LAK on r2SCAN geometries predicts that a Zn atom (bonded to 5 O; 3.87 Å from the defect) at interstitial H (charge +1; as a hydroxyl; nearest metals Zn at 2.2 Å, In at 2.5 Å, Zn at 2.5 Å, In at 2.5 Å and In at 2.6 Å) in amorphous InGaZnO_x (In/Ga/Zn molar ratio 5/1/6) (remark: such values missed their lab check; a learned potential made the glass; the sign means little, as η is near 1) has a quadrupole coupling C_Q of ⁶⁷Zn of -20.1 MHz.
LAK on r2SCAN geometries gives a Zn atom (bonded to 4 O; 3.04 Å from the defect) at interstitial H (charge -1; as H on metal; nearest metals Zn at 1.6 Å, Zn at 1.8 Å, Zn at 3.0 Å, Zn at 3.0 Å and Zn at 3.2 Å) in non-crystalline Ga-Zn oxide of metal composition Ga:Zn = 1:5 (remark: such values missed their lab check; a learned potential made the glass; usually not the lowest form at this charge) a quadrupole coupling C_Q of ⁶⁷Zn of 33.3 MHz.
HSE06 on r2SCAN geometries predicts that a Zn atom (bonded to 4 O at 1.88 to 1.99 Å) in non-crystalline In-Zn oxide of metal composition In:Zn = 2:1 (pristine structure from quench run 7) (remark: such values missed their lab check; a learned potential made the glass) has a quadrupole coupling C_Q of ⁶⁷Zn of -22.9 MHz.
r²SCAN predicts that a Zn atom (bonded to 4 O at 1.92 to 2.06 Å) in amorphous In-Zn oxide (In:Zn = 1:3) (defect-free, quenched sample 7) (remark: such values missed their lab check; a learned potential made the glass) has a quadrupole coupling C_Q of ⁶⁷Zn of -19.0 MHz and a field-gradient asymmetry η of 0.47.
r²SCAN predicts that a Zn atom (bonded to 5 O; to 4 O without the defect; 3.13 Å from the defect) at an O vacancy (charge 0; the missing O was bonded to 2 Ga and 1 Zn; nearest metals Ga at 1.3 Å, Ga at 1.5 Å, Zn at 3.1 Å, Ga at 3.9 Å and In at 3.9 Å) in a-InGaZnO<sub>4</sub> at a low density of 5.24 g/cm³ (remark: such values missed their lab check; a learned potential made the glass) has a quadrupole coupling C_Q of ⁶⁷Zn of -25.1 MHz and a field-gradient asymmetry η of 0.67.
r²SCAN predicts that a Zn atom (bonded to 4 O at 1.95 to 2.11 Å) in amorphous InGaZnO_x (In/Ga/Zn molar ratio 1/2/1) (pristine structure from quench run 6) (remark: such values missed their lab check; a learned potential made the glass) has a quadrupole coupling C_Q of ⁶⁷Zn of 25.7 MHz and a field-gradient asymmetry η of 0.38.
HSE06 on r2SCAN geometries predicts that a Zn atom (bonded to 4 O; 3.72 Å from the defect) at an O vacancy (charge +2; the missing O was bonded to 1 In and 2 Zn; nearest metals Zn at 2.0 Å, Zn at 2.4 Å, In at 2.7 Å, Ga at 3.1 Å and Ga at 3.5 Å) in amorphous InGaZnO_x (In/Ga/Zn molar ratio 1/1/2) (remark: such values missed their lab check; a learned potential made the glass) has a quadrupole coupling C_Q of ⁶⁷Zn of 47.5 MHz.
HSE06 on r2SCAN geometries predicts that a Zn atom (bonded to 4 O; 2.23 Å from the defect) at an O vacancy holding one H (charge +1; as H on metal; the missing O was bonded to 3 In and 1 Zn; nearest metals In at 2.1 Å, In at 2.2 Å, Zn at 2.2 Å, In at 2.4 Å and Ga at 2.9 Å) in amorphous InGaZnO_x (In/Ga/Zn molar ratio 3/1/1) (remark: such values missed their lab check; a learned potential made the glass) has a quadrupole coupling C_Q of ⁶⁷Zn of -26.5 MHz.
HSE06 on r2SCAN geometries predicts that a Zn atom (bonded to 4 O at 1.90 to 1.99 Å) (the higher in coupling of 2 such) in non-crystalline In-Zn oxide of metal composition In:Zn = 1:2 (pristine structure from quench run 5) (remark: such values missed their lab check; a learned potential made the glass) has a quadrupole coupling C_Q of ⁶⁷Zn of 14.2 MHz.
r²SCAN predicts that a Zn atom (bonded to 4 O at 1.92 to 2.06 Å) in non-crystalline In-Zn oxide of metal composition In:Zn = 1:1 (pristine structure from quench run 7) (remark: such values missed their lab check; a learned potential made the glass) has a quadrupole coupling C_Q of ⁶⁷Zn of 21.2 MHz and a field-gradient asymmetry η of 0.54.
LAK on r2SCAN geometries gives a Zn atom (bonded to 3 O; to 4 O without the defect; 1.58 Å from the defect) at an O vacancy (charge 0; the missing O was bonded to 1 In and 3 Zn; nearest metals Zn at 1.5 Å, Zn at 1.6 Å, Zn at 1.6 Å, In at 2.4 Å and Zn at 3.6 Å) in amorphous InGaZnO_x (In/Ga/Zn molar ratio 1/1/4) (remark: such values missed their lab check; a learned potential made the glass) a quadrupole coupling C_Q of ⁶⁷Zn of -16.9 MHz.
LAK on r2SCAN geometries gives a Zn atom (bonded to 5 O; 3.99 Å from the defect) at interstitial H (charge +1; as a hydroxyl; nearest metals Ga at 2.5 Å, Ga at 2.6 Å, Ga at 2.6 Å, Ga at 3.1 Å and Ga at 3.2 Å) in amorphous In-Ga-Zn oxide (In:Ga:Zn = 1:4:1) (remark: such values missed their lab check; a learned potential made the glass) a quadrupole coupling C_Q of ⁶⁷Zn of 15.4 MHz.
r²SCAN predicts that a Zn atom (bonded to 4 O at 1.94 to 2.12 Å) in amorphous InGaZnO_x (In/Ga/Zn molar ratio 2/3/1) (pristine structure from quench run 6) (remark: such values missed their lab check; a learned potential made the glass) has a quadrupole coupling C_Q of ⁶⁷Zn of 23.7 MHz and a field-gradient asymmetry η of 0.66.
HSE06 on r2SCAN geometries gives a Zn atom (bonded to 4 O at 1.92 to 1.98 Å) (the higher in coupling of 2 such) in non-crystalline Ga-Zn oxide of metal composition Ga:Zn = 1:2 (pristine structure from quench run 6) (remark: such values missed their lab check; a learned potential made the glass) a quadrupole coupling C_Q of ⁶⁷Zn of 18.3 MHz.
r²SCAN predicts that a Zn atom (bonded to 4 O at 1.95 to 2.06 Å) in amorphous InGaZnO_x (In/Ga/Zn molar ratio 1/3/6) (pristine structure from quench run 8) (remark: such values missed their lab check; a learned potential made the glass) has a quadrupole coupling C_Q of ⁶⁷Zn of 8.6 MHz and a field-gradient asymmetry η of 0.51.
r²SCAN gives a Zn atom (bonded to 4 O; 2.70 Å from the defect) at an O vacancy with one H 3.6 Å away (charge -1; as H on metal; the missing O was bonded to 1 In, 2 Ga and 1 Zn; the metals nearest to the vacant site are Ga at 1.3 Å, In at 1.7 Å, Zn at 2.7 Å, Ga at 3.1 Å and Zn at 3.3 Å) in amorphous InGaZnO_x (In/Ga/Zn molar ratio 2/1/3) (remark: such values missed their lab check; a learned potential made the glass; metals trap two of the electrons, and in HSE06 such forms are almost never as stable as charge +1) a quadrupole coupling C_Q of ⁶⁷Zn of 29.5 MHz and a field-gradient asymmetry η of 0.63.